{"formula": "CdZn₃S₃Se", "sg": "Cm", "xc": "PET-MAD-S 1.6 (machine-learned potential)", "remark": "without LO-TO splitting", "ω_max(Γ) [1/cm]": 328}
{"formula": "ordered AlP₀.₅As₀.₅", "sg": "R3m", "xc": "SevenNet-0 (machine-learned potential)", "remark": "without LO-TO splitting", "ω_max(Γ) [1/cm]": 404}
{"formula": "ordered In₀.₅Al₀.₅N", "sg": "I4̄2d", "case": "biaxial ε_∥ = +3.6%, (001) plane", "xc": "DFT (PBEsol)", "remark": "without LO-TO splitting", "ω_max(Γ) [1/cm]": 667}
{"formula": "Ru2CoNi", "sg": "P2/m", "xc": "PET-OMat-S (machine-learned potential)", "remark": "without LO-TO splitting", "ω_max(Γ) [1/cm]": 269}
{"formula": "Ce₂ZrO₆", "sg": "Immm", "xc": "DFT (PBE)", "remark": "without LO-TO splitting", "ω_max(Γ) [1/cm]": 568}
{"formula": "α-SnO", "xc": "PBE+D3(BJ)", "remark": "without LO-TO splitting", "ω_max(Γ) [1/cm]": 451}
{"formula": "CuAu-I Al₀.₅In₀.₅As", "case": "under uniaxial strain of +0.8% in the [110] direction", "xc": "PET-OMAD-S (machine-learned potential)", "remark": "without LO-TO splitting", "ω_max(Γ) [1/cm]": 338}
{"formula": "Al₄PAs₂Sb", "sg": "Amm2", "xc": "GFN1-xTB (tight binding)", "remark": "without LO-TO splitting", "ω_max(Γ) [1/cm]": 395}
{"formula": "cubic SrHfO3", "sg": "Pm-3m", "case": "+1.6% uniaxial strain along [110], other dimensions held", "xc": "DFT (PBE)", "remark": "without LO-TO splitting", "ω_max(Γ) [1/cm]": 560}
{"formula": "ordered InP₀.₅As₀.₅", "sg": "P4̄m2", "case": "+4.5% axial strain along [001] at fixed cross-section", "xc": "DFT (PBEsol)", "remark": "without LO-TO splitting", "ω_max(Γ) [1/cm]": 276}
{"formula": "K₃PBr₆", "sg": "Fm3̄m", "xc": "SevenNet-0 (machine-learned potential)", "remark": "without LO-TO splitting", "ω_max(Γ) [1/cm]": 262}
{"formula": "hcp Co", "xc": "optB88-vdW", "remark": "without LO-TO splitting", "ω_max(Γ) [1/cm]": 251}